Computed values

| Crystal | Space group | Functional | Volume [Å³ per atom] |
|---|---|---|---|
| tetragonal Cs2PbSnI6 | #123 | PET-OMAD-S (machine-learned potential) | 47.4 |